DFT results

TiMo3Se2Te6 in No. 156, uniaxial strain ε = +1% along [1-100]; r2SCAN+rVV10; strain averaged over the two transverse directions -0.224 %
Ag3PO4 in No. 164, uniaxial strain ε = +1% along [11-20]; DFT-HSE06; strain averaged over the two transverse directions -0.460 %
Ta3AlC2 in No. 194, uniaxial strain ε = +1.5% along [1-100]; DFT-r2SCAN; strain averaged over the two transverse directions -0.347 %
V2Pt3Zn in No. 123, uniaxial strain ε = +0.75% along [001]; DFT-r2SCAN; strain averaged over the two transverse directions -0.209 %
Ta2Se in No. 129, uniaxial strain ε = -2.4% along [110]; r2SCAN+D3(BJ); strain averaged over the two transverse directions 0.777 %
AgAlO2 in P63/mmc, +2.25% uniaxial strain along [1-100]; DFT-r2SCAN; strain averaged over the two transverse directions -0.385 %
AgCNS in R3m, +1% uniaxial strain along [1-100]; DFT-r2SCAN; strain averaged over the two transverse directions -0.413 %
ordered Sn0.5Ge0.5 in No. 186, uniaxial strain ε = -1% along [0001]; DFT-r2SCAN; strain averaged over the two transverse directions 0.163 %
Si3C in No. 164, uniaxial strain ε = +3% along [11-20]; DFT-r2SCAN; strain averaged over the two transverse directions -0.603 %
Rb3K3TeS2Se3 in No. 146, uniaxial strain ε = -0.75% along [1-100]; DFT-HSE06; strain averaged over the two transverse directions 0.230 %
InAl2P2As in I-4m2, -2.4% uniaxial strain along [110]; DFT-r2SCAN; strain averaged over the two transverse directions 0.831 %
Mg5ZnTe6 in No. 162, uniaxial strain ε = +1% along [0001]; DFT-HSE06; strain averaged over the two transverse directions -0.230 %